Computed values

| formula | space group | system | method | result |
|---|---|---|---|---|
| As1 Ga1 S1 Zn1 | R3m | at the lattice parameters of CdGaAsS | r²SCAN | theoretical E<sub>g</sub> (direct) 0.792 eV |
| Cd4 Hg1 Se2 Te3 | Imm2 | - | PBEsol | Hill-averaged shear modulus G<sub>H</sub> 14.35 GPa; polycrystalline Young's modulus (Hill) 38.94 GPa; VRH Poisson's ratio 0.357; speed of sound (longitudinal, polycrystalline) 3.213 km s⁻¹; transverse wave speed c<sub>T</sub> in a polycrystalline solid 1.516 km s⁻¹; Debye characteristic temperature from elastic data 160.5 K |